Calculated properties

| compound | space group | case | functional | remark | axial ¹⁸³W hyperfine coupling b (A∥ = a + 2b) [MHz] |
|---|---|---|---|---|---|
| monoclinic HfO2 | P21/c | W_{Hf}-Ba_{Hf} associate, charge -2, spin 1, about C1 symmetry, nucleus: W with 7 O at 1.94 to 2.27 Å, part of the defect and with the most spin | PBEsol on HSE06 geometries | transition-metal guests' couplings missed their lab check; the orbital term is left out, and may be large; the isotropic part lacks core polarization | -8.61 |
| InGaZnO4 | P2/m | point defect W_{Ga}, Ga and Zn ordered in rows, charge +1, spin 1, about Cs symmetry, nucleus: W with 5 O at 1.88 to 2.14 Å, part of the defect and with the most spin | HSE06 | transition-metal guests' couplings missed their lab check; the orbital term is left out, and may be large; the isotropic part lacks core polarization; in a test radical the isotropic part was over 25% off the all-electron value | 16.1 |
| HfZrO4 | Pc | Sr on Hf's site next to W on Hf's site, polar orthorhombic phase, Hf and Zr in alternate (001) planes, charge +1, spin 1/2, about C1 symmetry, nucleus: W with 7 O at 1.77 to 2.30 Å, part of the defect, 3.77 Å from the atom with the most spin | PBEsol on HSE06 geometries | transition-metal guests' couplings missed their lab check; this charge is never the stable one; the isotropic part lacks core polarization | 0.02 |